{"compound": "NiCu5Al4", "space_group": "Cm, #8", "system": "(010) surface plane, 6.1 Å film", "method": "r2SCAN", "remark": "doubtful", "density of states within about 0.2 eV of the Fermi energy [states/eV per atom]": 0.484}
{"compound": "Fe8Pt", "space_group": "I4/mmm", "system": "neutral Pt-on-Fe antisite (next to 13 Fe and 1 Pt), 27-atom cell", "method": "AM05", "density of states within about 0.4 eV of the Fermi energy [states/eV per atom]": 0.780, "spin polarisation near the Fermi level [%]": -28.80, "M_tot per cell [μ_B]": 63.45, "maximum local spin moment [μ_B]": 2.686}
{"compound": "Ra2SrPo3", "space_group": "P-3m1, #164", "system": "(10-10) surface plane, 17.4 Å film", "method": "HSE06", "electron affinity [eV]": 3.25}
{"compound": "HfGeTe", "space_group": "P4/nmm, #129", "system": "(100) surface plane, 3.8 Å film", "method": "PBEsol", "mean nearest-neighbour (NN) spacing [Å]": 2.714, "slab thickness between the outermost nuclei [Å]": 3.535, "minimum interatomic distance [Å]": 2.485}
{"compound": "SrNi4Ga2", "space_group": "I4/mcm, #140", "method": "HSE06", "computed energy gap [eV]": 0.00}
{"compound": "K2LiBO3", "space_group": "P1", "system": "N substituting for O (site 3 of 3), 1 in 18", "method": "AK13", "remark": "doubtful", "computed maximum gap around the Fermi energy [eV]": 4.269}
{"compound": "La4GeTe3", "space_group": "Cmmm, #65", "system": "As atom occupying a Ge lattice site (As(Ge)), 1 in 4", "method": "r2SCAN", "substitution energy [eV]": -1.35}
{"compound": "CuSe2Cl", "space_group": "P21/c", "method": "HSE06+D3(BJ)", "computed energy gap [eV]": 1.56, "expt.": "optical gap 1.6 eV (single crystal, 298 K, spectral reflectance)"}
{"compound": "stannite Ag2ZnSnS4", "system": "Ru atom occupying a Sn lattice site (Ru(Sn)), 1 in 4", "method": "r2SCAN", "lattice constant a [Å]": 5.450, "cell length c [Å]": 12.09, "mean dopant-site bond length (CN = 4) [Å]": 2.243, "change in average atomic volume [%]": -2.108}
{"compound": "Mg2NiO4", "space_group": "Imma, #74", "system": "Au atom occupying a Ni lattice site (Au(Ni)), 1 in 8", "method": "PBEsol", "remark": "doubtful: the moment doesn't fit the electron count, so bands are partly filled on this k-mesh", "M_tot per cell [μ_B]": 0.842, "maximum local spin moment [μ_B]": 0.205}
{"compound": "Ca2ZnGa6", "space_group": "C2/m", "system": "(110) surface, 10.1 Å film", "method": "PBEsol", "remark": "doubtful: the cells may differ in a second way, such as a distortion that only some of them made, so their differences needn't come from the stated change", "work function [eV]": 3.27}
{"compound": "Fe2Al3", "space_group": "I4/mmm, #139", "system": "neutral Al on the Fe site (Al(Fe)), 25-atom cell, Fe-rich", "method": "SCAN+rVV10", "remark": "doubtful: it includes the strain energy of another functional's geometry", "E_f [eV]": 1.24}
{"compound": "LaYAg2", "space_group": "Fm-3m, #225", "system": "Li atom occupying an Ag lattice site (Li(Ag)), 1 in 16", "method": "r2SCAN", "substitution energy [eV]": 0.65}
{"compound": "MgSc3Au2", "space_group": "P4/mmm", "system": "neutral Mg-on-Sc antisite (14-fold site), 54-atom cell", "method": "rMS-RPBEl", "density of states within about 0.4 eV of the Fermi energy [states/eV per atom]": 0.753}
{"compound": "TeSe2", "space_group": "R-3m, #166", "system": "ultrathin sheet, 3 layers", "method": "HSE06+D3", "computed minimum direct band gap [eV]": 1.005}
{"compound": "AlB3P2As2", "space_group": "P3m1, #156", "system": "Se atom occupying a P lattice site (Se(P)) (site 1 of 2), 1 in 8", "method": "TPSS", "density of states within about 0.4 eV of the Fermi energy [states/eV per atom]": 0.166}